When FeMnNi2 (C2/m) (-1% [100] uniaxial strain) is calculated with GGA-PBE (remark: not the ground state), the V/N is 11.2 A^3/atom.
When HgY (Fm-3m) is calculated with GGA-PBEsol, the E_f is -0.34 eV per atom.
We ran PET-OMat-S (machine-learned potential) on DyFePd4 (P-6m2) and found that its lowest optical phonon frequency at Γ (imaginary shown as negative) is -47.20 cm⁻¹.
When AlGaInP3 (P3m1) (biaxially strained by +0.75% in the (11-20) plane) is calculated with GGA-PBEsol (remark: doubtful), the average electron effective mass is 0.20 m_0.